Relaxed structures from a DFT study of Pt on Si's site next to Sn on Si's site in Si (Fd-3m)

They can include metastable forms and reference structures, such as a clean host or a free molecule. Learned potentials proposed many of the starting structures, and made any amorphous part.

A periodic cell (PtSi254Sn, charge +1, net moment 1 μB), relaxed in r2SCAN:
256
Lattice="-10.8885 10.8885 10.8885 10.8885 -10.8885 10.8885 10.8885 10.8885 -10.8885" pbc="T T T"
Si 9.534 12.228 -6.828
Si 12.111 9.435 -6.725
Si 13.607 8.149 -5.434
Si 8.157 8.162 -5.442
Si 10.847 10.889 -5.406
Si 14.969 4.085 -4.086
Si 6.799 6.802 -4.079
Si 12.242 6.792 -4.073
Si 9.497 9.521 -4.056
Si 6.809 12.245 -4.092
Si 5.446 2.733 -2.72
Si 10.89 2.72 -2.721
Si 16.328 2.724 -2.724
Si 8.171 5.447 -2.724
Si 13.611 5.438 -2.717
Si 2.73 5.456 -2.729
Si 5.443 8.173 -2.723
Si 10.887 8.166 -2.719
Si 2.72 10.89 -2.722
Si 8.15 10.892 -2.707
Si 5.448 13.61 -2.73
Si 14.968 1.363 -1.362
Si 20.399 1.361 -1.36
Si 1.36 4.1 -1.36
Si 6.813 4.087 -1.36
Si 12.248 4.081 -1.358
Si 17.686 4.087 -1.365
Si 4.085 6.815 -1.361
Si 9.528 6.806 -1.357
Si 6.796 9.53 -1.351
Si 4.086 12.248 -1.365
Si 1.363 14.967 -1.362
Si 4.088 17.664 -1.389
Si 4.082 1.364 -1.349
Si 1.357 20.416 -1.35
Si 16.325 -0.001 -0.001
Si 8.174 2.725 -0.002
Si 13.61 2.722 0.002
Si 19.039 2.72 -0.005
Si 2.8 2.827 0.018
Si 10.892 5.446 0.001
Si 5.485 5.487 -0.011
Si 2.722 8.174 -0.001
Si 8.18 8.184 -0.001
Si 0 10.889 0.002
Si 5.44 10.893 0.005
Si 2.725 13.609 -0.002
Si 5.447 16.325 -0.005
Si 2.713 19.01 -0.039
Pt 1.237 1.484 1.119
Si 14.967 -1.36 1.363
Si 6.819 1.363 1.363
Si 12.249 1.36 1.361
Si 17.684 1.36 1.359
Si 9.533 4.087 1.361
Si 14.968 4.087 1.36
Si 4.148 4.152 1.38
Si 1.362 6.815 1.359
Si 6.83 6.833 1.367
Si 12.251 6.808 1.362
Si 4.082 9.532 1.363
Si 9.536 9.538 1.364
Si 1.362 12.249 1.361
Si 6.807 12.251 1.362
Si 4.087 14.966 1.359
Si 1.359 17.679 1.363
Si 10.889 -2.726 2.724
Sn 2.689 0.032 2.693
Si 8.176 0 2.72
Si 13.608 -0.001 2.722
Si 19.032 -0.01 2.721
Si 0.014 2.708 2.689
Si 10.89 2.724 2.722
Si 16.327 2.722 2.719
Si 5.501 2.772 2.721
Si -2.719 5.44 2.722
Si 13.61 5.448 2.724
Si 2.732 5.467 2.722
Si 8.19 5.467 2.721
Si -0.001 8.172 2.719
Si 5.449 8.176 2.722
Si 10.897 8.176 2.723
Si 2.723 10.89 2.722
Si 8.169 10.893 2.724
Si -0.002 13.609 2.722
Si 5.447 13.61 2.724
Si 2.722 16.322 2.72
Si -0.05 18.998 2.721
Si 9.526 -4.084 4.085
Si 14.965 -4.086 4.085
Si 6.806 -1.355 4.075
Si 12.247 -1.361 4.083
Si 17.679 -1.369 4.089
Si 9.532 1.363 4.084
Si 14.968 1.359 4.079
Si 1.382 4.077 4.061
Si 6.844 4.118 4.093
Si 12.251 4.086 4.084
Si 17.694 4.08 4.075
Si -1.358 6.804 4.075
Si 4.09 6.82 4.09
Si 9.542 6.82 4.086
Si -4.085 9.527 4.085
Si 1.362 9.53 4.08
Si 6.808 9.534 4.085
Si -1.364 12.247 4.084
Si 4.083 12.251 4.083
Si 1.359 14.966 4.084
Si -1.396 17.655 4.093
Si 4.076 17.692 4.075
Si 4.175 1.499 4.163
Si 5.443 -5.441 5.442
Si 10.886 -5.446 5.45
Si 16.329 -5.445 5.444
Si 8.163 -2.721 5.442
Si 13.609 -2.72 5.444
Si 10.889 0 5.444
Si 16.325 0 5.444
Si -2.716 2.723 5.43
Si 8.177 2.725 5.447
Si 13.608 2.717 5.438
Si -0.002 5.438 5.43
Si 10.889 5.447 5.446
Si 5.448 5.453 5.447
Si -2.721 8.165 5.44
Si 2.721 8.173 5.444
Si 8.167 8.169 5.444
Si -5.449 10.887 5.45
Si 0.005 10.891 5.438
Si 5.442 10.889 5.444
Si -2.726 13.609 5.446
Si 2.722 13.609 5.444
Si -0.004 16.322 5.447
Si 5.461 0.003 5.454
Si 2.721 2.763 5.483
Si 9.529 -6.808 6.816
Si 14.969 -6.805 6.805
Si 6.803 -4.081 6.803
Si 12.245 -4.078 6.804
Si 4.075 -1.353 6.798
Si 9.525 -1.359 6.802
Si 14.967 -1.359 6.806
Si 1.362 1.36 6.808
Si 6.817 1.368 6.815
Si 12.249 1.361 6.805
Si -1.356 4.078 6.795
Si 4.089 4.113 6.833
Si 9.533 4.084 6.809
Si 14.974 4.072 6.792
Si -4.081 6.802 6.799
Si 1.365 6.801 6.796
Si 6.808 6.811 6.809
Si 12.253 6.806 6.808
Si -6.81 9.531 6.816
Si -1.351 9.524 6.792
Si 4.081 9.531 6.806
Si 9.527 9.53 6.805
Si -4.085 12.245 6.808
Si 1.361 12.249 6.805
Si 6.799 12.254 6.804
Si -1.362 14.965 6.809
Si 13.61 5.426 8.149
Si -2.704 10.889 8.149
Si 10.893 -8.171 8.18
Si 8.164 -5.443 8.167
Si 5.44 -2.719 8.16
Si 10.886 -2.718 8.164
Si 2.721 0.001 8.169
Si 8.172 -0.001 8.172
Si -0.001 2.722 8.165
Si 5.444 2.723 8.17
Si 10.89 2.72 8.168
Si -2.72 5.441 8.16
Si 8.163 5.439 8.164
Si 2.718 5.46 8.181
Si -5.443 8.164 8.163
Si 0 8.162 8.159
Si 5.437 8.167 8.165
Si 10.877 8.164 8.168
Si -8.176 10.897 8.18
Si 2.72 10.89 8.167
Si 8.154 10.88 8.16
Si 4.08 -4.079 9.524
Si 9.523 -4.075 9.524
Si 1.36 -1.361 9.529
Si 6.8 -1.359 9.524
Si 12.247 -1.358 9.527
Si -1.362 1.362 9.528
Si 4.082 1.362 9.529
Si 9.529 1.362 9.531
Si -4.078 4.078 9.521
Si 1.36 4.083 9.528
Si 6.804 4.082 9.531
Si -1.357 6.8 9.521
Si 4.08 6.814 9.537
Si 9.523 6.797 9.528
Si -4.054 9.522 9.499
Si 1.362 9.524 9.524
Si 6.795 9.525 9.528
Si -1.357 12.247 9.526
Si -5.4 10.897 10.85
Si 5.44 -5.441 10.886
Si 10.89 -5.429 10.883
Si 2.722 -2.721 10.888
Si 8.163 -2.718 10.886
Si 0.003 0.005 10.887
Si 5.443 -0.001 10.888
Si -2.721 2.722 10.889
Si 2.717 2.718 10.887
Si 8.164 2.718 10.889
Si 0 5.442 10.889
Si 5.426 5.429 10.887
Si 10.885 5.436 10.887
Si 8.123 8.125 10.877
Si -2.715 8.163 10.884
Si 2.717 8.17 10.894
Si 10.783 10.809 10.906
Si 0.001 10.885 10.886
Si -6.717 9.439 12.112
Si 9.531 -6.809 12.222
Si 6.807 -4.086 12.243
Si 4.085 -1.364 12.249
Si 9.523 -1.358 12.249
Si -1.358 4.079 12.249
Si 9.523 4.077 12.25
Si -4.07 6.792 12.241
Si -1.356 9.523 12.248
Si 1.362 1.359 12.251
Si 6.802 1.359 12.25
Si 4.072 4.074 12.253
Si 1.359 6.803 12.251
Si 6.777 6.78 12.256
Si 9.458 9.462 12.268
Si 5.447 -2.725 13.612
Si 2.724 -0.003 13.612
Si 8.162 0 13.612
Si 0.002 2.72 13.613
Si 5.434 2.713 13.611
Si -2.716 5.437 13.613
Si 2.717 5.441 13.612
Si 8.143 5.42 13.609
Si -5.429 8.151 13.609
Si 5.434 8.161 13.611
Si 4.083 -4.081 14.973
Si 1.365 -1.357 14.975
Si -1.361 1.364 14.975
Si 4.078 1.357 14.975
Si -4.083 4.084 14.974
Si 1.358 4.083 14.975
Si 6.79 4.068 14.975
Si 5.445 -5.446 16.328
Si 2.723 -2.718 16.338
Si 0 0.002 16.335
Si -2.721 2.724 16.338
Si 2.719 2.721 16.335
Si 1.358 1.363 17.698

A periodic cell (PtSi254Sn), relaxed in r2SCAN:
256
Lattice="-10.8885 10.8885 10.8885 10.8885 -10.8885 10.8885 10.8885 10.8885 -10.8885" pbc="T T T"
Si 9.552 9.581 -9.51
Si 12.114 9.472 -6.726
Si 9.401 12.236 -6.683
Si 10.888 5.446 -5.446
Si 8.155 8.164 -5.439
Si 13.598 8.17 -5.435
Si 10.826 10.889 -5.382
Si 8.086 13.623 -5.365
Si 14.97 4.089 -4.089
Si 6.799 6.802 -4.081
Si 12.244 6.802 -4.074
Si 9.49 9.516 -4.039
Si 6.751 12.246 -4.032
Si 16.329 2.726 -2.726
Si 8.175 5.447 -2.726
Si 13.61 5.442 -2.719
Si 5.44 8.165 -2.72
Si 10.884 8.164 -2.709
Si 2.714 10.883 -2.715
Si 8.138 10.889 -2.693
Si 5.407 13.612 -2.689
Si 1.392 4.064 -1.376
Si 6.818 4.084 -1.371
Si 12.249 4.081 -1.361
Si 17.688 4.084 -1.361
Si 4.083 6.801 -1.364
Si 9.528 6.802 -1.354
Si 1.357 9.517 -1.358
Si 9.522 12.25 -1.354
Si 1.357 14.976 -1.359
Si 6.799 14.97 -1.355
Si 4.086 17.672 -1.388
Si 6.788 9.523 -1.343
Si 4.06 12.245 -1.34
Si 2.839 2.631 -0.158
Si 10.89 0.001 -0.002
Si 16.329 0.005 0
Si 8.173 2.724 -0.004
Si 13.61 2.72 -0.002
Si 0.012 5.395 0.013
Si 5.443 5.434 -0.009
Si 10.89 5.441 0.003
Si 16.328 5.446 -0.002
Si 2.718 8.153 0.003
Si 8.162 8.163 0.004
Si 0.002 10.882 0.002
Si 5.43 10.884 0.013
Si 2.711 13.614 0.009
Si 8.161 13.61 0.005
Si 0 16.344 0.001
Si 2.724 19.03 -0.044
Si 0.066 0.095 0.066
Pt 1.241 1.717 1.242
Si 4.071 4.044 1.323
Si 9.532 -1.36 1.36
Si 14.969 -1.356 1.362
Si 6.816 1.358 1.356
Si 12.249 1.363 1.362
Si 17.686 1.362 1.366
Si -1.377 4.064 1.393
Si 9.53 4.083 1.365
Si 14.968 4.083 1.358
Si 1.358 6.782 1.359
Si 6.803 6.798 1.361
Si 12.249 6.806 1.362
Si -1.359 9.517 1.357
Si 4.076 9.516 1.367
Si 9.524 9.527 1.363
Si 1.363 12.246 1.363
Si 6.799 12.247 1.365
Si -1.359 14.976 1.358
Si 4.08 14.975 1.363
Si 1.362 17.706 1.362
Si 10.889 -2.722 2.722
Si 16.324 -2.722 2.722
Si 8.175 0.004 2.721
Si 13.608 0.002 2.722
Si 19.029 0.001 2.744
Sn 2.65 0.071 2.651
Si 10.889 2.724 2.728
Si 16.325 2.724 2.725
Si 5.48 2.762 2.706
Si 2.703 5.392 2.703
Si 13.608 5.442 2.72
Si 8.183 5.461 2.723
Si 5.435 8.149 2.725
Si 0.002 8.153 2.718
Si 10.892 8.173 2.721
Si -2.716 10.883 2.715
Si 2.725 10.883 2.726
Si 8.159 10.884 2.723
Si 0.009 13.614 2.711
Si 5.441 13.612 2.723
Si 2.719 16.339 2.72
Si -0.045 19.03 2.725
Si -0.159 2.632 2.84
Si 4.073 -4.065 4.073
Si 9.524 -4.08 4.081
Si 12.248 -1.359 4.082
Si 17.674 -1.368 4.092
Si 6.803 -1.35 4.076
Si 9.531 1.362 4.09
Si 14.966 1.36 4.084
Si 1.322 4.044 4.072
Si 6.829 4.106 4.083
Si 12.248 4.089 4.089
Si 17.678 4.085 4.092
Si -1.364 6.801 4.083
Si 4.068 6.771 4.068
Si 9.536 6.819 4.088
Si 14.966 6.805 4.079
Si 1.366 9.516 4.077
Si 6.799 9.519 4.084
Si -1.341 12.245 4.061
Si 4.086 12.248 4.087
Si 9.521 12.249 4.082
Si 1.362 14.975 4.081
Si -1.389 17.672 4.087
Si 4.157 1.496 4.158
Si 5.437 -5.431 5.438
Si 10.885 -5.442 5.441
Si 8.16 -2.718 5.442
Si 13.607 -2.721 5.441
Si 8.171 2.729 5.447
Si 13.604 2.717 5.443
Si -0.009 5.434 5.444
Si 5.444 5.444 5.445
Si 16.321 5.446 5.445
Si 2.724 8.149 5.436
Si -2.721 8.165 5.441
Si 0.013 10.884 5.431
Si -2.69 13.612 5.408
Si 2.723 13.612 5.441
Si 5.451 0.008 5.452
Si 10.887 -0.004 5.45
Si 16.318 0 5.454
Si 2.705 2.762 5.481
Si 10.89 5.456 5.453
Si 8.169 8.173 5.45
Si 5.449 10.886 5.45
Si 6.804 -4.082 6.805
Si 12.249 -4.083 6.798
Si 9.527 -1.368 6.81
Si 14.962 -1.365 6.81
Si 4.075 -1.35 6.804
Si 1.355 1.358 6.817
Si 6.814 1.368 6.815
Si 12.246 1.359 6.81
Si -1.372 4.084 6.818
Si 4.082 4.106 6.83
Si 9.53 4.092 6.812
Si 14.963 4.075 6.802
Si -4.082 6.802 6.8
Si 1.36 6.798 6.804
Si 6.806 6.81 6.807
Si 12.25 6.823 6.816
Si -1.344 9.523 6.789
Si 4.083 9.519 6.8
Si 9.532 9.538 6.812
Si -4.033 12.246 6.752
Si 1.364 12.247 6.8
Si 6.813 12.253 6.813
Si -1.356 14.97 6.8
Si -2.693 10.889 8.139
Si -5.366 13.623 8.087
Si 10.897 -8.158 8.157
Si 8.165 -5.449 8.166
Si 13.617 -5.44 8.152
Si 5.441 -2.718 8.161
Si 10.885 -2.738 8.172
Si 2.721 0.004 8.175
Si 8.171 -0.003 8.172
Si -0.005 2.724 8.174
Si 5.447 2.729 8.172
Si 10.887 2.724 8.17
Si -2.727 5.447 8.175
Si 13.604 5.434 8.153
Si 2.722 5.461 8.183
Si 8.172 5.458 8.172
Si -5.439 8.164 8.156
Si 0.003 8.163 8.162
Si 5.45 8.173 8.169
Si 10.897 8.199 8.185
Si 2.723 10.884 8.16
Si 8.182 10.897 8.183
Si 0.004 13.61 8.162
Si -6.684 12.236 9.402
Si 9.548 -9.497 9.549
Si 4.081 -4.08 9.525
Si 9.539 -4.114 9.54
Si 1.359 -1.36 9.533
Si 6.809 -1.368 9.527
Si 4.089 1.362 9.532
Si 9.531 1.36 9.531
Si 1.364 4.083 9.531
Si 6.811 4.092 9.531
Si -1.354 6.802 9.529
Si 4.087 6.819 9.537
Si 9.534 6.828 9.535
Si -4.039 9.516 9.49
Si 1.362 9.527 9.525
Si 6.811 9.538 9.533
Si -1.355 12.25 9.522
Si 4.081 12.249 9.521
Si -9.51 9.581 9.553
Si -5.383 10.888 10.827
Si 8.156 -8.158 10.898
Si 2.721 -2.722 10.889
Si 8.172 -2.738 10.886
Si -0.003 0.001 10.891
Si 5.449 -0.004 10.888
Si 2.727 2.724 10.89
Si 8.169 2.724 10.888
Si -5.447 5.446 10.889
Si 0.002 5.441 10.891
Si 5.452 5.456 10.89
Si -2.71 8.164 10.885
Si 2.72 8.173 10.893
Si 8.185 8.199 10.898
Si -6.727 9.471 12.115
Si 6.797 -4.082 12.25
Si 4.082 -1.359 12.248
Si 1.361 1.363 12.25
Si 6.809 1.359 12.247
Si -1.362 4.081 12.25
Si 4.089 4.089 12.249
Si -4.075 6.802 12.245
Si 1.361 6.806 12.25
Si 6.815 6.823 12.251
Si 8.151 -5.44 13.618
Si 5.44 -2.721 13.608
Si 2.721 0.002 13.608
Si -0.003 2.72 13.611
Si 5.442 2.717 13.605
Si -2.72 5.442 13.61
Si 2.72 5.442 13.609
Si 8.152 5.434 13.605
Si -5.435 8.17 13.599
Si 1.361 -1.356 14.969
Si 6.809 -1.364 14.963
Si 4.083 1.36 14.966
Si -4.089 4.089 14.97
Si 1.358 4.083 14.969
Si 6.801 4.075 14.964
Si 4.078 6.805 14.967
Si 2.721 -2.722 16.324
Si 0 0.005 16.33
Si 5.453 0 16.319
Si -2.726 2.726 16.33
Si 2.724 2.724 16.326
Si 5.445 5.446 16.322
Si 4.091 -1.368 17.675
Si 1.365 1.362 17.687
Si -1.362 4.084 17.689
Si 4.091 4.085 17.679
Si 2.743 0.001 19.03

A periodic cell (PtSi254Sn, charge -1, net moment 1 μB), relaxed in r2SCAN:
256
Lattice="-10.8885 10.8885 10.8885 10.8885 -10.8885 10.8885 10.8885 10.8885 -10.8885" pbc="T T T"
Si 9.529 9.53 -9.528
Si 10.889 8.168 -8.166
Si 9.526 6.809 -6.808
Si 6.805 14.963 -6.802
Si 8.154 8.165 -5.455
Si 13.61 8.163 -5.446
Si 8.166 13.606 -5.446
Si 5.449 16.296 -5.412
Si 6.8 6.804 -4.084
Si 12.243 6.803 -4.088
Si 4.084 9.525 -4.079
Si 9.507 9.528 -4.101
Si 6.796 12.246 -4.09
Si 4.08 14.947 -4.057
Si 5.44 2.722 -2.724
Si 16.339 2.723 -2.725
Si 2.722 5.445 -2.722
Si 8.162 5.445 -2.721
Si 13.605 5.434 -2.732
Si 5.449 8.168 -2.715
Si 10.862 8.167 -2.749
Si 2.722 10.885 -2.717
Si 8.155 10.891 -2.735
Si 5.446 13.595 -2.708
Si 2.721 16.291 -2.678
Si 4.078 1.362 -1.363
Si 9.526 1.358 -1.357
Si 6.8 4.082 -1.362
Si 12.243 4.078 -1.363
Si 4.082 6.806 -1.36
Si 9.524 6.805 -1.361
Si 14.954 6.799 -1.367
Si 1.357 9.526 -1.358
Si 6.817 9.526 -1.354
Si 12.2 9.54 -1.397
Si 9.516 12.25 -1.38
Si 4.083 17.688 -1.354
Si 4.086 12.238 -1.348
Si 1.36 14.944 -1.33
Si 13.475 8.095 -0.071
Si 5.437 -0.001 -0.001
Si 10.889 0 0.002
Si 16.33 0 0.001
Si 2.721 2.727 -0.002
Si 8.153 2.711 -0.001
Si 13.61 2.72 -0.003
Si 10.862 5.417 0.001
Si 5.449 5.451 0.001
Si 16.319 5.453 0.009
Si 2.722 8.167 0.001
Si 8.194 8.182 0.016
Si -0.005 10.887 0.003
Si 5.454 10.885 0.007
Si 2.724 13.592 0.02
Si 0.007 16.338 0.006
Si 4.08 -1.361 1.362
Si 9.528 -1.362 1.364
Si 14.969 -1.36 1.362
Si 1.361 1.364 1.359
Si 6.796 1.354 1.362
Si 12.249 1.361 1.361
Si 17.693 1.362 1.36
Si -1.362 4.083 1.362
Si 4.084 4.087 1.359
Si 9.507 4.065 1.362
Si 14.966 4.079 1.364
Si 1.357 6.808 1.36
Si 6.817 6.812 1.36
Si 12.2 6.769 1.373
Si 4.087 9.527 1.361
Si 9.576 9.541 1.375
Si 1.357 12.242 1.371
Si 6.819 12.248 1.366
Si -1.351 14.988 1.366
Si 4.087 14.967 1.367
Si 1.367 17.698 1.364
Si 5.442 -2.721 2.723
Si 10.888 -2.724 2.725
Si 16.326 -2.723 2.721
Si 2.718 0 2.721
Si 8.165 -0.001 2.722
Si 13.607 -0.001 2.722
Si 19.053 0 2.721
Si 0 2.723 2.721
Si 5.436 2.717 2.721
Si 10.887 2.72 2.721
Si 16.331 2.719 2.722
Si -2.724 5.441 2.725
Si 2.722 5.449 2.719
Si 8.155 5.431 2.724
Si 13.61 5.44 2.727
Si -0.005 8.169 2.721
Si 5.454 8.173 2.719
Si 2.724 10.888 2.722
Si 8.19 10.889 2.723
Si -0.005 13.609 2.725
Si 5.454 13.609 2.725
Si -2.723 16.339 2.725
Si 2.724 16.33 2.724
Si 10.898 8.153 2.765
Si 9.526 -4.086 4.087
Si 14.967 -4.085 4.084
Si 1.361 -1.362 4.083
Si 6.804 -1.362 4.084
Si 12.249 -1.363 4.086
Si 17.685 -1.36 4.076
Si -1.36 1.359 4.081
Si 4.077 1.359 4.082
Si 9.528 1.359 4.082
Si 14.966 1.36 4.082
Si 1.36 4.087 4.08
Si 6.796 4.076 4.08
Si 12.246 4.08 4.088
Si -1.364 6.808 4.084
Si 4.086 6.818 4.072
Si 9.515 6.786 4.084
Si 14.966 6.756 4.144
Si -4.063 9.534 4.134
Si 1.357 9.537 4.075
Si 6.819 9.532 4.081
Si 4.089 12.248 4.082
Si -1.372 12.251 4.085
Si 1.359 14.969 4.083
Si 12.31 9.408 4.168
Si 5.45 -5.448 5.446
Si 16.329 -5.447 5.445
Si 8.163 -2.724 5.448
Si 13.609 -2.724 5.45
Si -0.001 -0.001 5.443
Si 5.442 0 5.442
Si 10.888 -0.001 5.445
Si 16.324 -0.001 5.44
Si 2.72 2.726 5.44
Si 8.166 2.72 5.44
Si 13.608 2.718 5.448
Si -0.001 5.45 5.439
Si 5.446 5.458 5.429
Si 2.724 8.186 5.426
Si 8.171 8.163 5.445
Si -0.005 10.891 5.443
Si 5.454 10.891 5.443
Si 10.919 10.852 5.438
Si -2.735 13.611 5.445
Si 2.723 13.606 5.44
Si -0.005 16.33 5.441
Si 10.883 5.435 5.453
Si 13.605 8.08 5.538
Si -2.704 8.167 5.47
Si 6.799 -4.079 6.815
Si 12.244 -4.085 6.808
Si 4.077 -1.358 6.802
Si 9.526 -1.361 6.805
Si 1.358 1.365 6.803
Si 6.805 1.364 6.797
Si 12.249 1.357 6.809
Si -1.364 4.086 6.798
Si 4.08 4.109 6.781
Si 9.524 4.076 6.809
Si -4.083 6.802 6.814
Si 1.36 6.836 6.778
Si 6.806 6.81 6.803
Si -6.805 9.519 6.81
Si -1.351 9.532 6.822
Si 4.087 9.533 6.8
Si 9.53 9.527 6.808
Si -4.088 12.244 6.81
Si 1.359 12.249 6.803
Si 6.819 12.253 6.801
Si -1.368 14.97 6.804
Si 4.084 14.965 6.799
Si 12.243 6.743 6.868
Si 5.449 2.754 8.13
Si 2.721 5.489 8.125
Si 8.165 -5.444 8.167
Si 5.43 -2.713 8.175
Si 10.882 -2.723 8.171
Si 2.721 0.004 8.163
Si 8.164 0.003 8.163
Si -0.005 2.731 8.158
Si 10.888 2.716 8.172
Si -2.721 5.444 8.171
Si 8.167 5.448 8.166
Si -5.445 8.166 8.174
Si 0.007 8.172 8.172
Si 5.445 8.171 8.165
Si 10.886 8.16 8.174
Si -2.723 10.891 8.173
Si 2.724 10.89 8.164
Si 8.167 10.886 8.169
Si -0.005 13.607 8.164
Si 9.526 -9.524 9.525
Si 6.799 -6.796 9.532
Si 12.244 -6.803 9.525
Si 9.511 -4.076 9.535
Si 6.793 -1.343 9.53
Si 4.078 1.422 9.479
Si 9.524 1.362 9.531
Si -4.083 4.081 9.532
Si 1.354 4.145 9.465
Si 6.805 4.092 9.525
Si -1.363 6.812 9.529
Si 4.083 6.812 9.522
Si 9.526 6.807 9.534
Si -9.528 9.528 9.527
Si -4.084 9.527 9.532
Si 1.367 9.53 9.531
Si 6.804 9.53 9.529
Si 4.086 12.251 9.524
Si 5.487 0.131 10.83
Si 2.716 2.815 10.802
Si 10.888 -10.886 10.887
Si 8.163 -8.163 10.887
Si 10.882 -5.44 10.888
Si 8.145 -2.71 10.901
Si 0.01 0.043 10.876
Si -2.717 2.723 10.886
Si 8.185 2.747 10.889
Si -5.443 5.443 10.894
Si -0.002 5.452 10.882
Si 5.443 5.452 10.889
Si -8.166 8.168 10.889
Si -2.724 8.17 10.891
Si 2.722 8.167 10.89
Si 8.165 8.169 10.892
Si 1.421 1.447 12.132
Si -1.359 4.086 12.249
Si 4.083 4.088 12.241
Si 6.804 6.81 12.25
Si 6.793 -4.081 12.268
Si 9.519 -1.356 12.254
Sn 3.964 -1.273 12.339
Si 6.825 1.412 12.257
Si -4.084 6.807 12.253
Si 1.36 6.805 12.25
Si 8.152 0.001 13.612
Si 0.03 2.716 13.574
Si 5.423 2.721 13.627
Si -2.721 5.447 13.608
Si 2.721 5.442 13.608
Si 5.487 -2.781 13.742
Pt 2.404 0.163 13.774
Si 4.05 1.32 14.93
Si -1.313 1.348 14.959
Si -4.069 4.078 14.975
Si 1.363 4.072 14.965
Si 6.8 4.087 14.966
Si -6.802 6.801 14.973
Si 5.423 0.016 16.332
Si -2.693 2.708 16.319
Si 2.73 2.707 16.317
Si 0.006 5.438 16.327
Si 1.364 1.354 17.683
Si -1.357 4.082 17.693
Si 4.076 4.079 17.69
Si 0.006 2.716 19.049
Si 2.722 -0.003 19.052
